crystal & system & functional & remark & result \\
\hline
Zr$_5$Si$_3$ deposited on AlP (001) & - & r2SCAN with HSE06 band edges & this method failed a lab check: a barrier's change between two contacts on one III–V crystal; this method failed a lab check: a barrier's change between two nitrides or other such compounds on Si or Ge & electron Schottky barrier 0.54 eV; hole Schottky barrier 1.71 eV \\
VNi$_3$ deposited on Si (111) & - & r2SCAN with HSE06 band edges & this method failed its lab check & electron Schottky barrier 0.51 eV; hole Schottky barrier 0.61 eV \\
Mg deposited on c-BN (110) & - & r2SCAN with HSE06 band edges & this method failed its lab check & electron Schottky barrier 2.60 eV; hole Schottky barrier 3.18 eV \\
LaZn$_5$ deposited on SiGe (001) & - & r2SCAN with HSE06 band edges & this method failed its lab check & electron Schottky barrier 0.48 eV; hole Schottky barrier 0.56 eV \\
V$_3$Si (100) [Pm-3n] deposited on MgCN$_2$ (01-12) [R-3m] & - & r2SCAN+rVV10 with HSE06 band edges & this method failed a lab check: a barrier's change between two metals on one substrate & electron Schottky barrier 1.71 eV; hole Schottky barrier 3.32 eV \\
In (101)–monazite-structured LaPO$_4$ (001) interface & - & r2SCAN+rVV10 with HSE06 band edges & - & electron Schottky barrier 2.91 eV \\
Pd$_3$Sn (111) [Pm-3m] deposited on Te$_2$O$_5$ (001) [P2$_1$] & - & r2SCAN+rVV10 with HSE06 band edges & this method failed a lab check: a barrier's change between two metals on one substrate & electron Schottky barrier 0.65 eV; hole Schottky barrier 2.69 eV \\
Hf$_5$Ge$_3$ deposited on Cd$_2$SeTe (001) & - & r2SCAN with HSE06 band edges & this method failed its lab check & electron Schottky barrier -0.05 eV; hole Schottky barrier 1.14 eV \\
Ta$_2$Si deposited on c-BN (001) & - & r2SCAN with HSE06 band edges & this method failed its lab check & electron Schottky barrier 2.97 eV; hole Schottky barrier 2.81 eV \\
Os (0001)–zircon-structured ZrSiO$_4$ (100) interface & - & r2SCAN+rVV10 with HSE06 band edges & - & electron Schottky barrier 2.37 eV \\
C in place of Ge at the interface of PdGe(001) on Ge(111) & 1.2×10¹⁴ per cm² & r2SCAN & another sort of site lies lower; the Fermi level reaches a band edge; an idealized interface; this method failed its lab check & electron injection barrier at the contact 0.35 eV; Schottky barrier height for holes 0.00 eV \\
PtAl (111) [P2$_1$3] deposited on Tl$_2$BeF$_4$ (100) [Pnma] & - & r2SCAN+rVV10 with HSE06 band edges & this method failed a lab check: a barrier's change between two metals on one substrate & electron Schottky barrier 1.73 eV; hole Schottky barrier 3.34 eV \\